With r2SCAN, we obtain for HfTiV2Ge2 (space group Cmcm) a volume of 16 Å³ per atom. With r2SCAN, we obtain for a neutral N vacancy defect (site 4 of 8) in HfMo2CrN4 (space group Pm) (supercell size: 32 atoms, reference: pure elements) a formation energy of 2.4 eV.